Simulation summary

## KNbO3 with the perovskite structure, (001)-oriented film under -3% biaxial strain, space group P4mm, pseudocubic axes with a ≤ b, single domain, 0 K, constant strain
DFT (LDA) results
remark: the same calculation in r2SCAN+rVV10 missed its lab check; the cell is polar, so this may be a frozen ferroelectric's response; r2SCAN+rVV10 missed a lab check of how strain shifts anatase's soft mode
polarization induced by 1 MV/cm (normal to the film, in the softer sense): 1.17 μC/cm²
energy density stored at 1 MV/cm (normal to the film, in the softer sense): 0.59 J/cm³

## Al/Ta co-substituted Pca2₁ HfO2 (Al on 3.12% of cation sites, Ta on 3.12% of cation sites), zero pressure, one Hf30AlTaO64 SQS
r2SCAN+rVV10 results
mean static permittivity (at fixed strain): 21.5
static permittivity along the long axis a (at fixed strain): 18.9
static permittivity along b (at fixed strain): 23.3
static permittivity along the polar axis c (at fixed strain): 22.2